{"formula": "BaCu2Ge", "sg": "#12", "xc": "DFT (PBEsol)", "bulk modulus [GPa]": 59}
{"formula": "Ba2CaPbSe4", "sg": "#10", "xc": "DFT (r2SCAN)", "bulk modulus [GPa]": 44}
{"formula": "Ta4Ga2N", "sg": "Pbam", "xc": "PET-MAD-S 1.6 (machine-learned potential)", "bulk modulus [GPa]": 184}
{"formula": "Ag2GeS4Sr", "sg": "#23", "xc": "PET-MAD-S 1.6 (machine-learned potential)", "bulk modulus [GPa]": 44}
{"formula": "Pd2CuIn", "sg": "P3m1", "xc": "DFT (PBEsol)", "bulk modulus [GPa]": 139}
{"formula": "CuScSe2", "sg": "#156", "xc": "MACE-MPA-0 (machine-learned potential)", "bulk modulus [GPa]": 66}
{"formula": "AgCl5FFrSn", "sg": "#1", "xc": "PET-MAD-S 1.6+D3(BJ) (machine-learned potential)", "remark": "doubtful: it relaxed to a cell whose proportions differ from the given one's by over 8%", "bulk modulus [GPa]": 17}
{"formula": "Hf2VCN2", "sg": "P3m1", "xc": "MACE-MPA-0 (machine-learned potential)", "bulk modulus [GPa]": 260}
{"formula": "La6S2SbTe3", "sg": "#12", "xc": "DFT (PBEsol)", "bulk modulus [GPa]": 67}
{"formula": "AgAs8Au3In4", "sg": "#2", "xc": "PET-MAD-S 1.6 (machine-learned potential)", "remark": "doubtful: it relaxed to a cell whose proportions differ from the given one's by over 8%", "bulk modulus [GPa]": 46}
{"formula": "Mg2Y2Ag3Au", "sg": "I4mm", "xc": "DFT (PBEsol)", "bulk modulus [GPa]": 73}
{"formula": "FeIrTa2V4", "sg": "#6", "xc": "PET-OMat-S (machine-learned potential)", "bulk modulus [GPa]": 221}
{"formula": "Al3PdSc3Si2", "sg": "#189", "xc": "PET-OMAD-S (machine-learned potential)", "bulk modulus [GPa]": 104}
{"formula": "BaSrIn4P4", "sg": "P2/m", "xc": "DFT (PBEsol)", "bulk modulus [GPa]": 55}
{"formula": "Au3C6Li2Na", "sg": "#155", "xc": "PET-OMAD-S (machine-learned potential)", "bulk modulus [GPa]": 37}
{"formula": "Cr2RuV3", "sg": "#123", "xc": "PET-OMat-S (machine-learned potential)", "bulk modulus [GPa]": 224}